Simulation summary

formula  symmetry  functional  remark  formation energy [eV per atom]  observed
orthorhombic ZnP₂  Pna2₁, orthorhombic  PET-MAD-S 1.6 (machine-learned potential)  -  -0.34  ZnP2 (phase not stated): formation enthalpy -24.3 kcal/mol (298 K)
hexagonal RbZnP  P6̄m2, hexagonal  DFT (LDA)  -  -0.46  -
rhombohedral CuLuS₂  R3̄m, rhombohedral  hybrid DFT (HSE06)  doubtful: it includes the strain energy of another functional's geometry  -1.39  -
LaPtGa  P63/mmc  DFT (PBEsol)  -  -0.98  -
hexagonal Ca₂Cu₂SbAs  P6̄m2, hexagonal  PET-OMAD-S (machine-learned potential)  -  -0.73  -
MgInAlO4  Imma  r2SCAN+D3(BJ)  -  -2.66  -
rhombohedral La₃Au₃Bi₂SbH₃  R3, rhombohedral  PBEsol+D3(BJ)  doubtful: it includes the strain energy of another functional's geometry  -0.68  -
Ag3VTe4  P-43m  PET-OMAD-S+D3(BJ) (machine-learned potential)  -  0.08  -
Ti4RuCu3  P4mm  r2SCAN-L  -  -0.15  -
Fe5Ge  P-3m1  DFT (PBEsol)  -  -0.11  -
Sn5C2Ge3  Cm  DFT (r2SCAN)  -  0.45  -
rhombohedral Ir₃Se₈  R3̄, rhombohedral  r2SCAN+rVV10  doubtful: it includes the strain energy of another functional's geometry  -0.37  -